First-principles data

Q: What does HSE06 hybrid DFT give for Sr2Ga6Al7Si in P1, triclinic (middle dopant pair) (remark: doubtful: it includes the strain energy of another functional's geometry)?
A: The defect–defect interaction energy (negative if attractive) is -0.096 eV.

Q: What does WC give for the (101) surface of Ru2NiAl3 in P4/mmm (8.4 Å film) (remark: doubtful: it includes the strain energy of another functional's geometry)?
A: The surface energy γ is 2.86 J/m^2.

Task: estimate the r²SCAN+rVV10 result for a neutral Te vacancy (site 3 of 7) in W4STe7 in P3m1 (36-atom cell).
Answer: total spin magnetic moment of the cell 0.000 μB and maximum local spin moment 0.000 μB

Q: What does PET-MAD-S 1.6+D3(BJ) (machine-learned potential) give for Cs3RbCd2Sn2Te8 in P222?
A: The VRH shear modulus G is 11.38 GPa, the isotropic Young's modulus in the Voigt–Reuss–Hill (VRH) scheme is 28.59 GPa, the ω_max(Γ) of the simulation cell is 194.9 cm^-1, the E_mix (ref. Rb2CdSnTe4 and Cs2CdSnTe4, both I-42m) is 2.118 meV atom⁻¹, the Hill-averaged Poisson ratio is 0.256 and the longitudinal wave velocity of the polycrystalline aggregate is 2.542 km s⁻¹.

Task: estimate the PBEsol+D3 result for Ga2Se2Te in I41md.
Answer: computed largest eigenvalue gap in the neighborhood of the Fermi level 1.655 eV and computed HOMO-LUMO energy gap ΔEHL 1.655 eV

Task: estimate the r2SCAN meta-GGA result for Tl2MnSnTe4(100) surface in I-42m, tetragonal (4.2-Å-thick slab) (remark: not the ground state).
Answer: maximum local spin moment 4.537 μB

Task: estimate the r2SCAN meta-GGA result for the neutral Pt vacancy (8-fold site) in MgTi2Pt2CuZn2 in P-4m2, tetragonal (32-site supercell, all Δμ = 0 relative to the elemental phases).
Answer: ΔEf 3.55 eV

Task: estimate the r2SCAN meta-GGA result for the neutral Si vacancy (site 5 of 8) in SnGe2Si4 in R3m, rhombohedral (42-site supercell, all Δμ = 0 relative to the elemental phases) (remark: doubtful: a label or description may not fit the structure that was computed).
Answer: ΔEf 1.49 eV

Q: What does HSE06 hybrid DFT give for the neutral Mg vacancy (site 3 of 3) in Mg5VO6 in C2/m, monoclinic (36-atom simulation cell)?
A: The computed HOMO-LUMO energy gap ΔEHL is 0.310 eV, the total spin magnetic moment of the cell is 7 μB and the maximum local spin moment is 2.292 μB.

Task: estimate the DFT (PBEsol) result for Zr substituting for Ca in CaRhGe3 in I4mm, tetragonal (1-in-5 replacement).
Answer: energy of substitution 0.87 eV

Task: estimate the r²SCAN+SOC result for Ti2CSb(10-10) surface in P63/mmc, hexagonal (11.1-Å-thick slab).
Answer: N(E) within ~0.2 eV of EF 0.786 states/eV per atom

Q: What does AM05 give for a neutral Sb vacancy (next to 2 Sn and 2 Zn) in ZnGaSnSb3 in Imm2 (30-atom cell)?
A: The N(E) within ~0.4 eV of EF is 0.210 states/eV per atom.

Q: What does r2SCAN meta-GGA give for Cd substituting for Mn in θ-manganese mononitride in I4/mmm, tetragonal (1-in-16 replacement)?
A: The N(E) within ~0.4 eV of EF is 0.273 states/eV per atom, the spin polarization near the Fermi level is 3.46 %, the total spin magnetic moment of the cell is 4.59 μB and the maximum local spin moment is 3.556 μB.

Task: estimate the HSE06 hybrid DFT result for Ag substituting for Cd in a sheet of cadmium diiodide (CdI2) (1-in-12 replacement).
Answer: computed largest eigenvalue gap in the neighborhood of the Fermi level 2.752 eV, computed HOMO-LUMO energy gap ΔEHL 0.292 eV, total spin magnetic moment of the cell 1 μB and maximum local spin moment 0.211 μB

Task: estimate the HSE12s result for the (010) surface of Ag2GeSTe2 in Cmc21 (10.9 Å film).
Answer: electron affinity χ 4.40 eV

Q: What does rev-vdW-DF2 give for the (10-10) surface of HfTiSi in P-62m (12.0 Å film)?
A: The N(E) within ~0.2 eV of EF is 0.899 states/eV per atom.

Task: estimate the r2SCAN meta-GGA result for the (110) surface of CrMnRuSb in F-43m (4.3 Å film).
Answer: N(E) within ~0.2 eV of EF 0.508 states/eV per atom, spin polarization near the Fermi level 59.87 % and maximum local spin moment 4.034 μB

Task: estimate the HLE17 result for KRb3AuBr2Cl in Pm, monoclinic (remark: doubtful).
Answer: CBM effective mass 0.74 m_e

Task: estimate the DFT-LDA result for the (100) surface of YPt2Cu in I4/mmm (10.2 Å film) (remark: doubtful: it includes the strain energy of another functional's geometry).
Answer: surface energy γ 1.90 J/m^2

Task: estimate the r²SCAN+SOC result for I substituting for S (site 1 of 5) in ZrSn3S5Te3 in P3m1 (1 in 15) (remark: doubtful: it includes the strain energy of another functional's geometry).
Answer: energy of substitution 0.07 eV

Q: What does evGW0@r²SCAN give for MgZnO2 in P-4m2, tetragonal?
A: The computed largest eigenvalue gap in the neighborhood of the Fermi level is 4.176 eV and the computed HOMO-LUMO energy gap ΔEHL is 4.176 eV.
Experimentally, Mg0.5Zn0.5O (alloy) has a band gap of 4.5 eV (film, metastable solid solution).

Q: What does TM give for ScZrRh2 in Fm-3m (remark: doubtful: it includes the strain energy of another functional's geometry)?
A: The enthalpy of formation is -0.85 eV per atom.

Q: What does r2SCAN meta-GGA give for Cd4As7P in P1?
A: The E_mix (ref. CdP2 and CdAs2, both Pna21) is 8.553 meV atom⁻¹.

Task: estimate the r²SCAN+D3(BJ)-ATM result for neutral interstitial C in RuPt12Pd3 in P4/mmm, tetragonal (32-atom simulation cell).
Answer: N(E) within ~0.4 eV of EF 1.376 states/eV per atom

Q: What does DFT (PBEsol) give for Ca4LaSe5(100) surface in I4/mmm, tetragonal (8.3-Å-thick slab)?
A: The computed bandgap energy is 0.00 eV.

Task: estimate the optB86b-vdW result for VW2GeSi5 in Fmm2, orthorhombic (remark: doubtful: it includes the strain energy of another functional's geometry).
Answer: enthalpy of formation -0.29 eV per atom

Task: estimate the r²SCAN+D3(BJ) result for InGa2TeSSe in Cm, monoclinic.
Answer: cell volume per atom 27.6 Å³ per atom

Task: estimate the TASK result for Ir2Rh(001) surface in I41/amd, tetragonal (17.2-Å-thick slab).
Answer: N(E) within ~0.2 eV of EF 1.020 states/eV per atom

Task: estimate the r2SCAN meta-GGA result for Na3LiPtO4 in Cm (remark: doubtful: a missing or small moment may come from starting with too little spin, or none).
Answer: N(E) within ~0.4 eV of EF 0.729 states/eV per atom

Task: estimate the r2SCAN meta-GGA result for Sc4Pt2PdCu in R-3m, rhombohedral.
Answer: N(E) within ~0.4 eV of EF 0.594 states/eV per atom

Task: estimate the HSE06 hybrid DFT result for the neutral Mo vacancy in magnesium molybdate (MgMoO4) in Cmcm, orthorhombic (36-atom simulation cell).
Answer: average outward breathing displacement of the defect's nearest neighbours -0.431 Å and displacement d_max of the most displaced host atom 1.684 Å

Q: What does DFT-LDA give for a 2D sheet of Hf3TiS4Se4?
A: The electron affinity χ is 5.64 eV.